Crystal & Symmetry & System & Theory & Remark & Result \\
\hline
1T-NiTe2 & P-3m1, #164 & (11-20)-oriented surface, 9.6 Å thick & LDA & - & density of states within about 0.2 eV of the Fermi energy 0.577 states/eV per atom \\
Sr2RuNbO6 & I4/m, #87 & (1 0 0)-oriented surface, 8.4 Å thick & PBEsol & - & density of states within about 0.2 eV of the Fermi energy 0.361 states/eV per atom; spin polarisation near the Fermi level -73.39 %; maximum spin magnetic moment on a single atom 0.552 μ_B \\
TiMoSi2 & Pmn2_1, #31 & - & PBEsol & - & density of states within about 0.2 eV of the Fermi energy 0.490 states/eV per atom \\
RuCuAl4 & I422, #97 & (1 0 0)-oriented surface, 8.9 Å thick & vdW-DF-C09 & - & density of states within about 0.2 eV of the Fermi energy 0.565 states/eV per atom \\
FeCo2Ni2 & I4/mmm, #139 & - & PBE & - & density of states within about 0.2 eV of the Fermi energy 1.137 states/eV per atom; spin polarisation near the Fermi level -70.59 %; maximum spin magnetic moment on a single atom 2.575 μ_B \\
YSn3 & Pm-3m, #221 & (1 1 1)-oriented surface, 8.0 Å thick & RPBE & doubtful & density of states within about 0.2 eV of the Fermi energy 0.351 states/eV per atom \\
CoFe & Cmmm, #65 & (0 1 0)-oriented surface, 11.9 Å thick & PBE & - & density of states within about 0.2 eV of the Fermi energy 0.932 states/eV per atom; spin polarisation near the Fermi level -59.64 %; maximum spin magnetic moment on a single atom 2.808 μ_B \\
ordered CoGa0.5Al0.5 & - & thin film exposing the (110) face, thickness ≈ 8 Å, In substituted for the outermost Al & PBEsol & doubtful: the average over energy may be far from the value at the Fermi level itself, and can even change the other way & density of states within about 0.2 eV of the Fermi energy 0.798 states/eV per atom \\
AgCuAl & I4mm, #107 & (1 0 0)-oriented surface, 7.9 Å thick & PBE & doubtful & density of states within about 0.2 eV of the Fermi energy 0.294 states/eV per atom \\
ordered Ta0.5Nb0.5C & P4/mmm, #123 & - & optB86b-vdW & - & density of states within about 0.2 eV of the Fermi energy 0.337 states/eV per atom; mean carrier speed at the Fermi energy 8.625 10⁵ m/s \\
omega-phase Zr & - & (0001)-oriented surface, 11.4 Å thick & PBEsol & - & density of states within about 0.2 eV of the Fermi energy 1.263 states/eV per atom \\
PtPdGe2 & Pmn2_1, #31 & (0 1 0)-oriented surface, 17.4 Å thick & PBEsol & - & density of states within about 0.2 eV of the Fermi energy 0.386 states/eV per atom \\
SnCu & - & thin film exposing the (10-10) face, thickness ≈ 7 Å, Bi substituted for the outermost Sn & PW91 & doubtful & density of states within about 0.2 eV of the Fermi energy 0.279 states/eV per atom \\
WC-type NbN & P-6m2, #187 & (11-20)-oriented surface, 8.8 Å thick & LDA & - & density of states within about 0.2 eV of the Fermi energy 0.543 states/eV per atom \\
Sr & - & thin film exposing the (10-10) face, thickness ≈ 11 Å, Pb substituted for the outermost Sr & vdW-DF-cx & doubtful: the average over energy may be far from the value at the Fermi level itself, and can even change the other way & density of states within about 0.2 eV of the Fermi energy 1.129 states/eV per atom \\
dhcp La & - & (0001)-oriented surface, 15.2 Å thick & revPBE & - & density of states within about 0.2 eV of the Fermi energy 1.705 states/eV per atom \\
WAlN2 & P3m1, #156 & (11-20)-oriented surface, 7.4 Å thick & PBEsol & - & density of states within about 0.2 eV of the Fermi energy 0.178 states/eV per atom \\
α-MoB2 & P6/mmm & (10-11) surface, 10.2 Å film & PBEsol & - & density of states within about 0.2 eV of the Fermi energy 0.356 states/eV per atom \\
RuCoGaAl & P4mm & - & PBE & - & density of states within about 0.2 eV of the Fermi energy 0.599 states/eV per atom; mean carrier speed at the Fermi energy 3.551 10⁵ m/s; modulus of rigidity (Hill average) 99.38 GPa; polycrystalline Young's modulus (Hill) 253.6 GPa; elastic stiffness coefficient c11 287.9 GPa; elastic stiffness coefficient c12 131.0 GPa \\
hcp Co & P6_3/mmc, #194 & (0001)-oriented surface, 10.1 Å thick & PBE & - & density of states within about 0.2 eV of the Fermi energy 0.999 states/eV per atom; spin polarisation near the Fermi level -70.02 %; maximum spin magnetic moment on a single atom 1.827 μ_B \\
fcc Cu & - & - & LDA (VWN) & - & density of states within about 0.2 eV of the Fermi energy 0.296 states/eV per atom; mean carrier speed at the Fermi energy 10.98 10⁵ m/s \\
CoAl & R-3m, #166 & (10-10)-oriented surface, 5.4 Å thick & r2SCAN & - & density of states within about 0.2 eV of the Fermi energy 0.389 states/eV per atom; spin polarisation near the Fermi level 19.83 %; maximum spin magnetic moment on a single atom 1.652 μ_B \\
1T-TaS2 & - & 2D slab, number of layers: 3 & r2SCAN & - & density of states within about 0.2 eV of the Fermi energy 0.517 states/eV per atom \\
PtNi2Al3 & Cmmm & (100) surface, 4.1 Å film & PBEsol & - & density of states within about 0.2 eV of the Fermi energy 0.602 states/eV per atom \\
PdNi5 & C2/m, #12 & (1 0 0)-oriented surface, 11.3 Å thick & PBEsol & - & density of states within about 0.2 eV of the Fermi energy 1.755 states/eV per atom; spin polarisation near the Fermi level -79.00 %; maximum spin magnetic moment on a single atom 0.801 μ_B \\
Ni2In3 & - & thin film exposing the (0001) face, thickness ≈ 11 Å, Ag substituted for the outermost In & PBEsol+SOC & - & density of states within about 0.2 eV of the Fermi energy 0.574 states/eV per atom \\
RhCo & R-3m & (11-20) surface, 7.8 Å film & PBE & - & density of states within about 0.2 eV of the Fermi energy 1.486 states/eV per atom; spin polarisation near the Fermi level -20.05 %; maximum spin magnetic moment on a single atom 1.945 μ_B \\
Li3Mg2 & - & thin film exposing the (110) face, thickness ≈ 9 Å, Sc substituted for the outermost Li & PBE & - & density of states within about 0.2 eV of the Fermi energy 1.016 states/eV per atom \\
ZrAs2 & Pnma, #62 & (0 1 0)-oriented surface, 5.5 Å thick & LDA & - & density of states within about 0.2 eV of the Fermi energy 0.490 states/eV per atom \\
L12 Cu3Au & - & (1 1 1)-oriented surface, 4.4 Å thick & PBE & doubtful & density of states within about 0.2 eV of the Fermi energy 0.324 states/eV per atom \\
KFe2As2 & I4/mmm, #139 & (1 0 1)-oriented surface, 7.1 Å thick & revPBE & - & density of states within about 0.2 eV of the Fermi energy 0.644 states/eV per atom; spin polarisation near the Fermi level -46.23 %; maximum spin magnetic moment on a single atom 2.243 μ_B \\
beta-MgPd3 & - & - & PBE & - & density of states within about 0.2 eV of the Fermi energy 0.982 states/eV per atom; mean carrier speed at the Fermi energy 3.577 10⁵ m/s \\